Co₅Ni in Cm, No. 8 by DFT (r2SCAN) → volume 10.6 Å³ per atom
ScH₂Br₃ in P6₃/mmc, No. 194 by hybrid DFT (HSE06) → calculated band gap 3.02 eV
ZrAu3 in Pmmn by DFT (r2SCAN) → states at the Fermi level 0.49 per eV per atom
Mn5Si3 in Cmmm by DFT (r2SCAN) → mean Bader basin volume (Mn) 11.0 Å³, mean Bader basin volume (Si) 13.8 Å³
BaTi₂O₅ in C2/m, No. 12 by DFT (r2SCAN) → hole mass (along b) 1.9 m_e, hole mass (along c) 6.2 m_e
BaSrLaNbO₆ in P222, No. 16 by DFT (r2SCAN) → electron effective mass 0.99 electron masses
Cs₂SrMnBr₆ in P3̄m1, No. 164 by r2SCAN+U+rVV10 shifted to the HSE06 gap → refractive index at long wavelengths 1.75, electronic permittivity 3.07, refractive index at 589 nm 1.78, birefringence at long wavelengths 0.018, birefringence at 589 nm 0.020, Abbe number 33
K2TlCrI6 in R-3 by r2SCAN+U+rVV10 shifted to the HSE06 gap → calculated onset above band gap 0.05 eV, onset of direct absorption at 10 per μm 1.96 eV, direct absorption at 589 nm 23 per μm, efficiency of an ideal solar cell 0.5 μm thick by direct absorption 25.7 %